First-principles data

1. hydroxylated w-ZnO(10-10), 3.0 OH_t + 3.0 OH_b + 3.0 H2O per nm², surface O atom (bonded to Zn, and to Si of the adsorbate; accepting 2 H bonds from O; 0.1 Å above the adsorbate-free surface's top heavy atom) beside the adsorbed product of the step O-H* + SiH2(NEt2)2 → O-SiH2(NEt2)* + HNEt2, at a coverage of 0.75/nm²: r2SCAN+rVV10 (remark: the product may have lower forms) bond length O-Zn 1.94 Å, bond length O-Si (to the adsorbate) 1.64 Å, shortest hydrogen-bond length from H to its acceptor (accepted from O) 1.74 Å